Simulation summary

## trigonal TiSi3TaC5 in P3m1, neutral carbon vacancy defect (Vac_{C}) (site 1 of 5), supercell size: 40 atoms, reference: pure elements
MACE-MPA-0 (machine-learned potential) results
E_f: 1.09 eV

## CdO in I4/m, neutral Cd vacancy, 24-atom cell, Cd-rich
LAK results
remark: doubtful: it includes the strain energy of another functional's geometry
E_f: 5.31 eV

## monoclinic TaWMoSe6 in Cm, neutral selenium vacancy defect (Vac_{Se}) (site 1 of 6), supercell size: 27 atoms, reference: pure elements
rVV10 results
E_f: 2.72 eV

## trigonal YSc4InN6 in P3m1, neutral indium-on-scandium antisite (In_{Sc}) (site 1 of 4), supercell size: 36 atoms, reference: pure elements
PET-OMat-S (machine-learned potential) results
E_f: 4.54 eV

## tetragonal TiNbMo2Al12 in I4/mmm, neutral aluminum vacancy defect (Vac_{Al}) (next to 8 Al and 4 Mo), supercell size: 32 atoms, reference: pure elements
HSE06 results
remark: doubtful: it includes the strain energy of another functional's geometry
E_f: 0.90 eV

## tetragonal Y8Si5As in I-4, neutral yttrium vacancy defect (Vac_{Y}) (site 2 of 2), supercell size: 28 atoms, reference: pure elements
PBEsol results
E_f: 3.10 eV

## Ba2FeNbO6 in P4/mmm, neutral Fe-on-Nb antisite, 40-atom cell, from the pure elements
PBEsol results
remark: not the ground state
E_f: 5.56 eV

## tetragonal TiNb2Ru6Al3 in I4/mmm, neutral ruthenium vacancy defect (Vac_{Ru}) (next to 4 Al and 4 Nb), supercell size: 24 atoms, reference: pure elements
r2SCAN results
E_f: 2.42 eV

## cubic Ti6InBi in Pm-3, neutral indium vacancy defect (Vac_{In}), supercell size: 32 atoms, reference: pure elements
r2SCAN+D3(BJ)-ATM results
E_f: 4.22 eV

## GaAl3As4 in I-42m, neutral Ga-on-Al antisite (site 2 of 2), 32-atom cell, from the pure elements
AM05 results
remark: doubtful: it includes the strain energy of another functional's geometry
E_f: 0.15 eV

## cubic NaAg3HfS4 in P-43m, neutral hafnium vacancy defect (Vac_{Hf}), supercell size: 36 atoms, reference: pure elements
LDA results
remark: doubtful: it includes the strain energy of another functional's geometry
E_f: 8.33 eV

## tetragonal Ti5VAu2 in P-4m2, neutral gold-on-vanadium antisite (Au_{V}), supercell size: 32 atoms, reference: pure elements
vdW-DF3-opt1 results
E_f: -0.29 eV